{"compound": "the reaction Ir(C2H4)2(Cp)* → Ir(C2H4)2* + (Cp)* on Ir(111) precovered with 1.2 (Cp) per nm²", "system": "1.61 nm² cell", "method": "harmonic transition-state theory on r2SCAN+rVV10//rev-vdW-DF2", "remark": "the same calculation in rev-vdW-DF2 missed its lab check on clean surfaces' barriers; any barrier to entering the layer is left out; DFT didn't follow the whole path; may be too fast, as any rise to the separated fragments isn't counted", "log10 of the reactive uptake coefficient at 300 °C, excluding site blocking by the layer": -3.3}
{"compound": "acetic acid adsorbed on α-cristobalite SiO2(101) with 4.9 NH2 per nm²", "system": "coverage 0.61 per nm², intact", "method": "r2SCAN+rVV10", "remark": "the surface is metastable, as it has a lower form", "surface deformation energy [eV]": 0.12, "ΔE_def of the adsorbate [eV]": 0.07, "E_int between the deformed adsorbate and surface [eV]": -0.98, "non-local dispersion part of the adsorption energy [eV]": -0.21}
{"compound": "4H-SiC", "space_group": "P63mc", "system": "P_Si-F_i complex, 4H polytype, charge 0, Cs symmetry, local vibrational mode: the 2nd highest of 2 found about its light atoms, mostly of atoms other than the defect's P and F, in a phonon gap", "method": "r²SCAN", "remark": "further local modes may be missing", "mode KE fraction on one C at 1.85 Å from defect P (higher of 2 values)": 0.39, "squared amplitude of the normalised mass-weighted eigenvector on a C atom 1.85 Å from the defect P, smaller of 2 such values": 0.28, "mode KE fraction on one C at 1.82 Å from defect P (higher of 2 values)": 0.04, "squared amplitude of the normalised mass-weighted eigenvector on a C atom 1.82 Å from the defect P, smaller of 2 such values": 0.04, "kinetic energy distribution (KED) fraction for one silicon atom 1.87 Å from the defect's fluorine": 0.02}
{"compound": "fragmentation of adsorbed SiH2I2 into adsorbed SiH2I and one iodine adatom on the Si-terminated (112) face of tetragonal WSi2 with silicon predeposited at an areal density of 14.5 atoms/nm²", "system": "surface cell area 1.24 nm²", "method": "rev-vdW-DF2", "remark": "this method missed its lab check on clean surfaces' barriers; the barrier may be far too high, as the path may not begin at the reactant's lowest pose; the search may have missed a lower arrangement of the layer", "energy of the activated complex relative to the reactant in the gas phase [eV]": -0.49, "ΔE_TS relative to the clean surface (gas-phase reference for both) [eV]": -0.02}